Calculations on a 2D form of MoSeS (molybdenum sulfide selenide) in C2/m (2 layers) with r²SCAN+D3(BJ) yield a theoretical smallest direct gap of 1.655 eV. With HSE06, we obtain for the (001) facet of B1 rubidium fluoride (17.2 Å film) a theoretical smallest direct gap of 6.538 eV. Measurements on bulk RbF (Fm-3m) find a band gap of 10.4 eV.